gaseous VCp(OH) (name: (cyclopentadienyl)(hydroxo)vanadium) was studied in binary-encounter-Bethe (BEB) theory on G0W0 levels//ωB97X-D3(BJ) (remark: not checked against measurements), where its peak total electron-impact ionization cross section equals 18.6 Å² and its electron energy at the peak of the ionization cross section equals 76 eV.
gaseous Ga(NCO)3 (name: tris(isocyanato)gallium) was studied in binary-encounter-Bethe (BEB) theory on Hartree-Fock orbitals with an ωB97M-V threshold (remark: this method missed its lab check), where its peak total electron-impact ionization cross section equals 13.8 Å².
gaseous W(CO)4(PH3) (name: tetracarbonyl(phosphine)tungsten) was studied in binary-encounter-Bethe (BEB) theory on G0W0 levels//ωB97X-D3(BJ) (remark: not checked against measurements), where its peak total electron-impact ionization cross section equals 23.9 Å² and its electron energy at the peak of the ionization cross section equals 77 eV.
gaseous GaH2(NH3) (name: amminedihydridogallium) was studied in binary-encounter-Bethe (BEB) theory on Hartree-Fock orbitals with an ωB97M-V threshold (remark: this method missed its lab check), where its peak total electron-impact ionization cross section equals 7.48 Å².
Within binary-encounter-Bethe (BEB) theory on G0W0 levels//ωB97X-D3(BJ), gaseous HfCl4(NMe3) (name: tetrachloro(trimethylamine)hafnium) (remark: not checked against measurements) is found to have a peak total electron-impact ionization cross section of 28.9 Å² and an electron energy at the peak of the ionization cross section of 71 eV.
gaseous GeMe3(CH2tBu) (name: trimethyl(neopentyl)germane) was studied in binary-encounter-Bethe (BEB) theory on Hartree-Fock orbitals with an ωB97M-V threshold (remark: this method missed its lab check), where its peak total electron-impact ionization cross section equals 25.4 Å².
Within binary-encounter-Bethe (BEB) theory on G0W0 levels//ωB97X-D3(BJ), gaseous GaH2(NHtBu) (name: (tert-butylamido)dihydridogallium) (remark: this method missed its lab check) is found to have a peak total electron-impact ionization cross section of 18.1 Å².
Within binary-encounter-Bethe (BEB) theory on G0W0 levels//ωB97X-D3(BJ), gaseous Zr(SH)3 (name: tris(sulfanyl)zirconium) (remark: not checked against measurements) is found to have a peak total electron-impact ionization cross section of 18.1 Å² and an electron energy at the peak of the ionization cross section of 60 eV.